First-principles data

Calculations on a neutral vacancy on the Zn sublattice in MgZn$_{7}$O$_{8}$ [Cm, #8] with r2SCAN with the RPA's correction yield a Zn vacancy formation energy with RPA correction of 7.26 eV.